DFT results

CuCr5Se8 (space group No. 119), neutral missing Se atom (next to 3 Cr and 1 Cu), 28-atom supercell | PBEsol+DMFT | largest paramagnetic-state d-shell local moment at long times: 4.031 Bohr magnetons | largest instantaneous d-electron local moment: 4.165 Bohr magnetons
MnCuGa (space group No. 194), (11-20) surface, slab thickness = 8.2 Å | PBEsol+DMFT | largest paramagnetic-state d-shell local moment at long times: 3.686 Bohr magnetons | largest instantaneous d-electron local moment: 3.800 Bohr magnetons
IrPd (space group No. 70) | PBEsol+DMFT | largest paramagnetic-state d-shell local moment at long times: 0.039 Bohr magnetons | largest instantaneous d-electron local moment: 0.814 Bohr magnetons | m*/m_band: 1.034
BaNi2Si (space group No. 59), (100) surface, slab thickness = 4.0 Å | PBEsol+DMFT | largest paramagnetic-state d-shell local moment at long times: 0.028 Bohr magnetons | largest instantaneous d-electron local moment: 0.916 Bohr magnetons | m*/m_band: 1.150